First-principles data

## MgBe2Te3 (Cc)
r2SCAN+rVV10 results
κL along the highest-κ direction at 300 K (r2SCAN, BTE): 16.03 W/mK

## Mg₄ZnO₅ (magnesium zinc oxide) (C2/m)
r²SCAN results
κL along the highest-κ direction at 300 K (r2SCAN, BTE): 20.38 W/mK

## zinc-blende InP (F-43m)
r2SCAN+rVV10 results
κL along the highest-κ direction at 300 K (r2SCAN, BTE): 71.14 W/mK

## NaZn2InTe4 (I-42m)
r2SCAN+rVV10 results
κL along the highest-κ direction at 300 K (r2SCAN, BTE): 1.82 W/mK

## Ca3(BO3)As (P63/mmc)
r²SCAN results
κL along the highest-κ direction at 300 K (r2SCAN, BTE): 3.38 W/mK

## Sr₁₄Sn₃As₁₂ (strontium tin arsenide) (R3)
r2SCAN+rVV10 results
κL along the highest-κ direction at 300 K (r2SCAN, BTE): 1.02 W/mK

## Zn₃BeO₄ (zinc beryllium oxide) (I-42m)
r²SCAN results
κL along the highest-κ direction at 300 K (r2SCAN, BTE): 23.80 W/mK

## GaPSZn (R3m)
r²SCAN results
κL along the highest-κ direction at 300 K (r2SCAN, BTE): 33.00 W/mK
κL(isotopically pure)/κL(natural) − 1 (r2SCAN, 300 K): 4.56 %

## RhSbTe (P2₁3)
r²SCAN results
κL along the highest-κ direction at 300 K (r2SCAN, BTE): 16.44 W/mK

## BaY2S4 (Pnma)
r²SCAN results
κL along the highest-κ direction at 300 K (r2SCAN, BTE): 4.77 W/mK

## I₂NbSe₂ (C2/m)
r2SCAN+rVV10 results
κL along the highest-κ direction at 300 K (r2SCAN, BTE): 4.11 W/mK

## scandium dioxide (C2/m)
r²SCAN results
κL along the highest-κ direction at 300 K (r2SCAN, BTE): 26.30 W/mK

## AlCNSi (P3m1)
r²SCAN results
κL along the highest-κ direction at 300 K (r2SCAN, BTE): 334.35 W/mK
κL(isotopically pure)/κL(natural) − 1 (r2SCAN, 300 K): 2.6 %

## microcline AlKO₈Si₃
r²SCAN results
κL along the highest-κ direction at 300 K (r2SCAN, BTE): 2.60 W/mK

## Ca₂MgN₆Na₄Si₂ (C2/m)
r²SCAN results
κL along the highest-κ direction at 300 K (r2SCAN, BTE): 8.77 W/mK

## tetragonal zircon bismuth vanadate
r²SCAN results
κL along the highest-κ direction at 300 K (r2SCAN, BTE): 2.50 W/mK

## KCuZrS₃ (potassium copper zirconium sulfide) (Cmcm)
r²SCAN results
κL along the highest-κ direction at 300 K (r2SCAN, BTE): 4.01 W/mK

## CaGa₂GeN₄ (I-42m)
r²SCAN results
κL along the highest-κ direction at 300 K (r2SCAN, BTE): 27.58 W/mK
κL(isotopically pure)/κL(natural) − 1 (r2SCAN, 300 K): 2.8 %

## O₅TeZn₂ (C2/c)
r²SCAN results
κL along the highest-κ direction at 300 K (r2SCAN, BTE): 4.18 W/mK
κL(isotopically pure)/κL(natural) − 1 (r2SCAN, 300 K): 0.6 %

## chalcopyrite magnesium germanium arsenide
r2SCAN+rVV10 results
κL along the highest-κ direction at 300 K (r2SCAN, BTE): 15.92 W/mK

## Mg2NF (I41/amd)
r2SCAN+rVV10 results
κL along the highest-κ direction at 300 K (r2SCAN, BTE): 16.69 W/mK

## Cu2TiO3 (Cmc21)
r²SCAN results
κL along the highest-κ direction at 300 K (r2SCAN, BTE): 2.26 W/mK

## AgCuGeTe₄Zn (I-4), temperature: 300
r²SCAN results
κL along the highest-κ direction at 300 K (r2SCAN, BTE): 3.78 W/mK
κL (avg., isotopically pure, 300 K, r2SCAN-BTE): 3.72 W/mK
r2SCAN BTE 4ph share of heat-carrying phonon scattering at T = 300 K: 18.5 %
κ-weighted median phonon MFP (r2SCAN, BTE, 300 K): 101.3 nm
aa component of the lattice thermal conductivity tensor at 300 K (BTE with r2SCAN force constants): 3.78 W/mK
BTE-calculated b-direction phonon thermal conductivity κph at 300 K in r2SCAN: 3.78 W/mK

## perovskite GaLuO₃ (Pnma), temperature: 300
r²SCAN results
κL along the highest-κ direction at 300 K (r2SCAN, BTE): 6.75 W/mK
κL (avg., isotopically pure, 300 K, r2SCAN-BTE): 6.43 W/mK
r2SCAN BTE 4ph share of heat-carrying phonon scattering at T = 300 K: 8.7 %
κ-weighted median phonon MFP (r2SCAN, BTE, 300 K): 45.7 nm
aa component of the lattice thermal conductivity tensor at 300 K (BTE with r2SCAN force constants): 6.75 W/mK
BTE-calculated b-direction phonon thermal conductivity κph at 300 K in r2SCAN: 6.22 W/mK

## AgPtO2 (P2/m)
r²SCAN results
κL along the highest-κ direction at 300 K (r2SCAN, BTE): 18.54 W/mK

## InGa2As3 (Cc)
r2SCAN+rVV10 results
κL along the highest-κ direction at 300 K (r2SCAN, BTE): 18.01 W/mK

## La₃YO₆ (lanthanum yttrium oxide) (R-3)
r²SCAN results
κL along the highest-κ direction at 300 K (r2SCAN, BTE): 7.62 W/mK

## Cd₄BeTe₅ (cadmium beryllium telluride) (I-4)
r²SCAN results
κL along the highest-κ direction at 300 K (r2SCAN, BTE): 4.08 W/mK

## Mg₂HgZnTe₄ (magnesium mercury zinc telluride) (I-42m)
r2SCAN+rVV10 results
κL along the highest-κ direction at 300 K (r2SCAN, BTE): 2.08 W/mK
κ_lat of a polycrystal with 50 nm grains normalised to the single-crystal value (vdW-corrected r2SCAN, T = 300 K): 51.7 %

## ScSe₂ (scandium selenide) (C2/m)
r²SCAN results
κL along the highest-κ direction at 300 K (r2SCAN, BTE): 7.65 W/mK

## double perovskite strontium yttrium niobate
r²SCAN results
κL along the highest-κ direction at 300 K (r2SCAN, BTE): 3.03 W/mK

## La₃YSc₄O₁₂ (lanthanum yttrium scandium oxide) (Pm)
r²SCAN results
κL along the highest-κ direction at 300 K (r2SCAN, BTE): 4.18 W/mK